Within harmonic transition-state theory on rev-vdW-DF2, the fragmentation of adsorbed SiBr2CH3 into CH3 and SiBr2 adspecies on Si-terminated Mo5Si3(110) (remark: this method missed its lab check on barriers) is found to have a log10 of the forward rate coefficient in s⁻¹ at 200 °C of 0.3, a log10 of the forward rate coefficient in s⁻¹ at 300 °C of 2.5, a log10 of the forward rate coefficient in s⁻¹ at 400 °C of 4.1 and a log10 of the reverse rate coefficient in s⁻¹ per surface site at 300 °C, for unit coverages of the reacting species of 0.9.
aluminum and tantalum co-doped Hf0.5Zr0.5O2, antipolar orthorhombic phase (Pbca), at 6.25% and 6.25% of cation sites, respectively (coherent with the (001) plane of the polar phase at +2% biaxial strain, in its own most stable orientation, one SQS supercell (Hf14Zr14Al2Ta2O64)) was studied in PBEsol (remark: not checked against measurements), where its relative energy ΔE (vs. monoclinic film) equals 92.4 meV per formula unit.
Within r²SCAN+rVV10 on r²SCAN geometries, an added nickel atom in amorphous silicon oxycarbide with 9% C and no H (charge state q = +2, electron chemical potential at midgap, average over the cells' most stable sites) (remark: not checked against measurements; the glass is a bond-switching model) is found to have a solution energy relative to bulk Ni of 3.97 eV and a solution energy with a gas-phase Ni atom as reference of -0.88 eV.
Within r²SCAN on HSE06 geometries, Mg on Al's site next to Si on Al's site in θ-Al2O3 in C2/m (charge -1, spin 1/2, on the Al site with 4 O at a mean 1.77 Å and the Al site with 6 O at a mean 1.93 Å, about C1 symmetry) (remark: this charge is never the stable one) is found to have a spin population summed over all Al atoms of 0.21 electrons, a spin population summed over all Mg atoms of 0.00 electrons, a spin population summed over all O atoms of 0.41 electrons and a spin population summed over all Si atoms of 0.38 electrons.
Within PBEsol on HSE06 geometries, Ca on Ga's site next to Cd on Ga's site in wurtzite GaN in P63mc (charge +1, spin 3/2, about C1 symmetry, nucleus: Ga with 4 N at 1.91 to 1.94 Å, 5.45 Å from the atom with the most spin) (remark: a state with opposed spins is lower; the ground state is unsure) is found to have a CQ(⁶⁹Ga) of 7.57 MHz and a spin-up minus spin-down electron count in the atom's Voronoi cell of 0.000 electrons.
a single Fe atom inserted into an amorphous SiN:H network with 20 at.% H (midgap Fermi level) was studied in r²SCAN+rVV10 on r²SCAN geometries (remark: not checked against measurements; the glass is a bond-switching model; no lower charge was tried; the guest binds to a flaw of the glass in some cells), where its charge state with the lowest formation energy equals 0.00 e.
the clean InP(110) surface after uptake of 4.1 I atoms/nm² (1.47 nm² slab cell) was studied in r²SCAN+rVV10 (remark: a rebuilt layer, which a real surface needn't reach; this method missed its lab check on level shifts), where its valence band edge of the top half of the slab, referenced to the vacuum level equals -5.73 eV and its vacuum-referenced CBM projected on the upper half of the slab equals -4.78 eV.
Within optB88-vdW on rev-vdW-DF2 geometries, an ordered monolayer of the phosphonic acid C11H25O3P (R-PO(OH)2 → RPO3H* + ½ H2, R = undecyl) on pristine Ag(111) (coverage 4.63 molecules nm⁻², 1 per surface cell) (remark: this kind of calculation missed its lab check; such changes were mostly too negative; noisy by about 0.05 eV) is found to have a coating-induced work function change of -0.72 eV.
the reaction ScCp3* → Sc(cyclo[CCHCHCHCH])Cp2* + H* on Al/Sc-terminated Al3Sc(111) precovered with 10.3 Sc per nm² (slab cell with a surface area of 2.03 nm²) was studied in harmonic transition-state theory on rev-vdW-DF2 (remark: this method missed its lab check on clean surfaces' barriers; an adsorbed state may be short-lived; it may split as it lands; the barrier may be far too high, as the top wasn't joined to the reactant; no saddle, as the path falls straight to the products; may be too fast, as any rise to the separated fragments isn't counted; further bonds break past the saddle), where its log10 of the forward rate coefficient in s⁻¹ at 200 °C equals 10.2, its log10 of the forward rate coefficient in s⁻¹ at 300 °C equals 10.9 and its log10 of the forward rate coefficient in s⁻¹ at 400 °C equals 11.4.
the reaction 19/16 Mo5Si3(s) + MoCl5(g) → 37/16 Mo3Si(s) + 5/4 SiCl4(g) was studied in r²SCAN+rVV10//rev-vdW-DF2 (remark: this method missed its lab check, putting depositions too far uphill), where its electronic energy of reaction equals -2.40 eV, its ΔrG at 200 °C, pi = 1 bar for every gas equals -2.40 eV, its ΔrG at 300 °C, pi = 1 bar for every gas equals -2.39 eV and its ΔrG at 400 °C, pi = 1 bar for every gas equals -2.39 eV.
Within ωB97M-V/C-PCM//B3LYP-D4, the aqueous cleavage of the Si-O bond of Si(OSiH3)2F-OSiH3 (a cluster model of SiO2) by water (helped by F⁻) (3 further explicit waters, etchant at 1 mol/L, associative path) (remark: this method missed its lab check) is found to have a G_rel of the 3rd intermediate (adduct, T = 25 °C, zero at isolated reactants) of 51.9 kJ mol⁻¹.
water-induced Si–Si bond scission in the SiH2(SiH3)-SiH3 cluster model of silicon in aqueous solution (4 additional explicit water molecules, pure water, direct pathway without an adduct) was studied in ωB97M-V/SMD//B3LYP-D4 (remark: this method missed its lab check), where its relative electronic energy of the pre-reactive complex (separated reactants set to zero) equals -21.5 kJ mol⁻¹, its electronic energy of the transition state relative to the separated reactants (Si-O forms, Si-Si breaks and 4 H transfers) equals 84.7 kJ/mol and its ΔE_elec of the product complex vs. separated reactants equals -82.9 kJ mol⁻¹.
HfO2 + 6.25 at.% Ba (cation basis), orthorhombic Pbca, antipolar, with 3.12% of O sites empty to balance the dopant charge (coherent with the (111) plane of the polar phase at -2% biaxial strain, in its own most stable orientation, one SQS supercell (Hf30Ba2O62)) was studied in LDA (remark: not checked against measurements), where its relative energy with respect to the ferroelectric Pca2_1 film equals -37.8 meV per formula unit.
An O atom (neighbours Ga at 1.86 Å (which has 5 O), Ga at 2.05 Å (5 O), In at 2.13 Å (5 O); 1.92 Å from the defect) at an O vacancy (charge +2; the missing O was bonded to 3 Ga; nearest metals Ga at 1.8 Å, Ga at 2.1 Å, Ga at 2.3 Å, In at 2.8 Å and Ga at 3.3 Å) in amorphous phase of In-Ga-Zn-O with 1:4:1 cation stoichiometry was studied in LAK with a full core hole on r²SCAN geometries (remark: such values missed their lab check; a learned potential made the glass; includes a lasting rearrangement of the glass), where its O K-edge XAS onset shift vs. the same atom in the defect-free structure equals 0.51 eV and its shift of the intensity-weighted mean energy of the O K-edge absorption vs. the same atom with the defect absent equals 0.24 eV.
The band of the C-H stretch of CH bonded to two C and Hf (5 modes per cell) at the reacting site after the step HfCp(NMe2)3 → Hf(C5H5)(NMe2)2* + NMe2* on clean Si(100)-p(2×2) with buckled dimers (1.2 nm² per periodic cell) was studied in PBEsol (remark: the product may have lower forms), where its intensity-weighted ⟨ν̃_harm⟩ equals 3053 cm-1.
outward diffusion of B at the Si-terminated ZrSi2(021) surface (axes c < a < b, 1.6 B atoms/nm², from its most stable site up to 2.58 Å deep to that on the surface) was studied in r²SCAN+rVV10 + harmonic transition-state theory on rescaled rev-vdW-DF2 geometries and vibrations (remark: not checked against measurements; metastable, as a structure with a displaced host atom lies lower; the saddle leads to a state with a displaced host atom), where its lg(k/s⁻¹) at 200 °C equals 7.9, its lg(k/s⁻¹) at 300 °C equals 8.8 and its lg(k/s⁻¹) at 400 °C equals 9.4.
Cu on B's site in zinc-blende BP in F-43m (charge -2, no free-carrier scattering, 1e20 defects/cm³, 300 K, relaxation-time approximation) was studied in PBEsol (partly with r²SCAN force constants) + T-matrix and Boltzmann transport (remark: the same calculation in r2SCAN missed its lab check on dopants that give free carriers; from a small supercell, whose images affect the defect strongly), where its phonon frequency at 50% cumulative lattice thermal conductivity equals 3.0 THz and its phonon mean free path (MFP) at which cumulative κ reaches 50% of the total equals 400 nm.
AlN (P63mc) with O on 1.39% of the N sites (6.7×10²⁰ cm⁻³) (periodic array of neutral dopants, at the undoped r2SCAN lattice, no spin-orbit coupling) was studied in TASK on r²SCAN geometries (remark: not checked against measurements), where its EF − EC (rigid-band approximation, undoped host at the same electron concentration) equals 0.718 eV and its electronic density of states at EF from the undoped band structure, rigidly filled with the same number of conduction electrons equals 2.6e+21 per eV per cm³.
the pre-reaction complex of the gas-phase ligand exchange RuF5 + SiCl4 → RuClF4 + SiCl3F (S = 3/2) was studied in ωB97X-D3(BJ), where its Si-F internuclear distance for the bond formed in going from reactants to products equals 3.11 Å and its MBO(Si–F) for the bond formed during the reaction equals 0.02.
the third transition state in the aqueous cleavage of the Si-O bond of Si-OH at a bridgehead of the cage Si(OSiH2O)3SiH (a cluster model of SiO2) by water (3 further explicit waters, in pure water, associative path; at this point: 2 H transfers) was studied in ωB97M-V/SMD//B3LYP-D4, where its WBI of the Si–O bond to the leaving group equals 0.54, its IAO net charge q(Si) of the central atom equals 1.85 e and its IAO charge on the leaving O equals -0.86 e.
A tellurium substitutional on arsenic neighboring a missing gallium atom in zinc-blende GaAs in F-43m, cubic (total magnetic moment 2 μB for q = 0 and 1 μB for q = -1) was studied in HISS (remark: this method missed its lab check), where its (0/1−) acceptor level above the valence band equals 0.42 eV and its (0/1−) acceptor level below the conduction band equals 1.30 eV.
Within r²SCAN on r²SCAN+rVV10 geometries, an O atom (bonded to 2 H, and to Al of the surface; donating 2 H bonds to F) of intact adsorbed H2O on F/AlN(0001) at θ = 0.75 F per surface Al (θ = 1.00 nm⁻²) (remark: the slab has an unscreened polarization field; a bond of the surface opens) is found to have an atoms-in-molecules (AIM) charge on O in the ground state of -1.44 e, a final-state partial charge on O from Bader analysis, including the charge of the core hole of -0.90 e and an extra electrons in the adsorbate's Bader volumes with the core hole relative to the ground state (overestimate of charge transfer) of 0.18.
Within r²SCAN+rVV10, the reaction O-AlMe(OiPr)* + H2 → O-AlH(OiPr)* + CH4 (co-reactant's ligand exchange; following O-H* + AlMe2(OiPr) → O-AlMe(OiPr)* + CH4; the grafted Al is bonded to one O and one OH of the surface) on α-cristobalite SiO2(101) with 4.9 single silanols per nm² (1.63 nm² cell) is found to have a highest occupied level of the slab relative to the vacuum level after the reaction and removal of any gaseous product of -6.96 eV, a vacuum-aligned lowest empty level of the slab after reaction and purge of any gaseous product of -1.53 eV and a change in outward dipole moment per cell from the pre-reaction to the post-reaction surface (any gaseous product removed) of -0.08 e Å.
the aqueous H2O + SnF3(OSi(OH)3) reaction that gives Si(OH)4 + SnF3(OH) (1 M undissociated species in pure water, implicit solvent only) was studied in LC-ωPBE-D3(BJ)/SMD//B3LYP-D4 (remark: checked against only a few measurements), where its change in Gibbs energy on reaction at 25 °C equals -10.8 kJ mol⁻¹.
hydrolytic Si–N scission by the acid H3O⁺(aq) in a Si(NH2)3-NH2 cluster representing silicon nitride (2 additional explicit water molecules, 1 M etchant, associative mechanism) was studied in ωB97M-V/SMD//B3LYP-D4 (remark: this method missed its lab check), where its ΔE_elec of the product complex vs. separated reactants equals -220.4 kJ mol⁻¹.
Within B3LYP-D4/C-PCM, the first intermediate in the aqueous cleavage of the Si-O bond of Si(OH)3-OSO2OH (a cluster model of SiO2 in sulfuric acid) by HO2⁻ (keeping its O-O bond) (3 further explicit waters, etchant at 1 mol/L, associative path; at this point: adduct) is found to have a d(Si–O) for the bond to the leaving group of 1.766 Å.
the gas-phase abstraction Ru(MeCp)2 + CH3 → Ru(cyclo[C(CH2)CHCHCHCH])(MeCp) + CH4 was studied in ωB97M-V//ωB97X-D3(BJ), where its κ_Eckart (highest TS, 100 °C) equals 9.5, its κ_Eckart (highest TS, 200 °C) equals 3.7, its κ_Eckart (highest TS, 300 °C) equals 2.4 and its κ_Eckart (highest TS, 400 °C) equals 1.9.
A silicon substitutional on aluminum neighboring a silicon substitutional on aluminum in zinc-blende AlAs (most stable geometry for each charge state) was studied in HSE06 (remark: the pair may not be bound; not checked against measurements), where its minimum eigenvalue of the elastic dipole tensor P(q = +2), electron chemical potential at the VBM (positive for a defect that expands the host) equals -3.8 eV, its middle principal elastic dipole moment at charge +2, Fermi level at VBM (sign convention: positive expands the crystal) equals -3.6 eV and its largest eigenvalue of the defect force-dipole tensor at charge +2, with the Fermi level at the valence band edge (positive when the defect expands the lattice) equals -3.4 eV.
adsorbed SiH3SiH2 on Si-terminated NbSi2(10-12) carrying 16.9 pre-adsorbed Nb per nm² (slab cell with a surface area of 1.53 nm²) was studied in rev-vdW-DF2 (remark: the surface itself rearranges; the layer rearranges into a lower form than its reference; an adsorbed state may be short-lived; the layer is metastable), where its shortest interfacial Si–Nb bond, adsorbate Si to surface Nb equals 2.58 Å, its shortest interfacial H–Nb bond, adsorbate H to surface Nb equals 2.00 Å, its longest intra-adsorbate Si-H bond length equals 1.66 Å and its intramolecular Si–Si bond length of the adsorbed species equals 2.40 Å.
The reaction Zr(NMe2)4 → Zr(NMe2)3* + NMe2* (dissociative adsorption) on bare Ge(100), with buckled dimers (p(2×2)) (in-plane supercell area 1.28 nm²) was studied in RPBE//r²SCAN+rVV10 (remark: not checked against measurements), where its adsorption energy prior to reaction, negative for binding equals -0.16 eV, its reaction energy relative to the separated reactants equals 0.33 eV and its product energy referenced to the separated reactants, at the energetically preferred site found equals 0.19 eV.
A missing hafnium atom neighboring a missing oxygen atom in monoclinic HfO2 in P21/c, monoclinic (O site surrounded by 3 Hf atoms averaging 2.08 Å away, m_tot(q = 0) = 0 μB, m_tot(q = -1) = 1 μB, q = 0 not in its ground-state configuration) was studied in HSE06 (remark: one charge is never the lowest (negative U)), where its (0/1−) acceptor level above the valence band equals 1.85 eV and its (0/1−) acceptor level below the conduction band equals 3.87 eV.
an O vacancy with added 2 H near the interface of SiO2 on Si0.75Ge0.25(001) strained to Si (located in Si0.75Ge0.25, interface 1 at a distance of 0.3 Å) was studied in r²SCAN (remark: one site in one model; not checked against measurements), where its energy of reaction for passivation, with the atomic chemical potential fixed by H2 molecules and EF at the centre of the Si0.75Ge0.25 band gap (negative if energy is released) equals -0.44 eV.